DFT results

(310)-oriented ordered CdSe0.2S0.8 surface (space group I-4, no. 82); r2SCAN+rVV10; surface energy: 0.70 J/m²
(110)-oriented In4Sb3Se surface (space group I-42m, no. 121); r2SCAN+rVV10; surface energy: 0.51 J/m²
PdTeBr2 (space group P-1), (110) surface; r2SCAN+rVV10; surface energy: 0.25 J/m²
(100)-oriented MnGaSbO5 surface (space group Pbam, no. 55); r2SCAN+U; surface energy: 0.62 J/m²
Sc3TiNi4 intermetallic (space group P4/mmm, no. 123), (104) face, no spin; r2SCAN; surface energy: 1.54 J/m²
(001)-oriented CdSnAsP surface (space group I2_12_12_1, no. 24); r2SCAN (remark: may be polar); surface energy: 0.98 J/m²
Mn3Pd5 intermetallic (space group Cmmm, no. 65), (110) face; r2SCAN; surface energy: 1.81 J/m²
MgNiIn4 intermetallic (space group I4/mcm, no. 140), (100) face, no spin; r2SCAN+rVV10; surface energy: 0.82 J/m²
(001)-oriented Nb7B4C4 surface (space group Immm, no. 71); r2SCAN; surface energy: 1.54 J/m²
(100)-oriented Sc3AsTe3 surface (space group P2_1/m, no. 11); r2SCAN+rVV10; surface energy: 0.47 J/m²
titanium zinc oxide Ti4Zn2O (space group Fd-3m, no. 227), (110) face; r2SCAN; surface energy: 1.97 J/m²
SrZnBi2 (space group I4/mmm), (118) surface; PBEsol; surface energy: 0.56 J/m²
barium strontium niobium oxide Ba3SrNb2O9 (space group P6_3/m, no. 176), (0001) face; r2SCAN; surface energy: 0.85 J/m²
sodium strontium oxide Na2SrO2 (space group P-3m1, no. 164), (0001) face; r2SCAN; surface energy: 0.35 J/m²
zirconium cadmium oxide Zr3Cd2O (space group P4_132, no. 213), (100) face; r2SCAN+rVV10; surface energy: 1.83 J/m²
(110)-oriented Nb6Co16Si7 G phase surface; r2SCAN; surface energy: 2.56 J/m²
silver bismuth oxide Ag3Bi4O12 (space group Im-3, no. 204), (310) face; r2SCAN+rVV10; surface energy: 0.97 J/m²
SmCuIn2 (space group I4/mmm), (114) surface; r2SCAN; surface energy: 1.05 J/m²
HgCd4Te5 (space group I-4), (310) surface; r2SCAN; surface energy: 0.32 J/m²
Fe2Pd5 intermetallic (space group C2/c, no. 15), (51-1) face; r2SCAN; surface energy: 1.66 J/m²
(100)-oriented Th4CN3 surface (space group I4/mmm, no. 139); r2SCAN; surface energy: 1.08 J/m²
MgPd8 intermetallic (space group I4/mmm, no. 139), (411) face; r2SCAN; surface energy: 1.67 J/m²
silver cadmium vanadium oxide AgCdVO4 (space group Pnma, no. 62), (110) face; r2SCAN+rVV10; surface energy: 0.87 J/m²
Ag2Ga2TeSe3 (space group C2), (11-1) surface; r2SCAN+rVV10; surface energy: 0.44 J/m²
(010)-oriented ordered Hg0.25Zn0.75O surface (space group Pmn2_1, no. 31); r2SCAN; surface energy: 0.80 J/m²
PdAg intermetallic (space group Pm-3m, no. 221), (210) face; r2SCAN; surface energy: 1.44 J/m²
(010)-oriented AgGaSeS surface (space group Cc, no. 9); r2SCAN; surface energy: 0.39 J/m²
silver vanadium sulfide AgVS2 (space group P6_3/mmc, no. 194), (10-10) face; r2SCAN; surface energy: 0.82 J/m²
Fe3InSn2 intermetallic (space group P6/mmm, no. 191), (20-21) face; r2SCAN; surface energy: 1.16 J/m²
Rh2In5 intermetallic (space group P6_3/mmc, no. 194), (20-21) face; r2SCAN+rVV10; surface energy: 1.06 J/m²
Ag3TaSe4 (space group P-43m), (110) surface; r2SCAN+rVV10; surface energy: 0.51 J/m²
(111)-oriented Sr4OF6 surface (space group P4_2/nmc, no. 137); r2SCAN; surface energy: 0.67 J/m²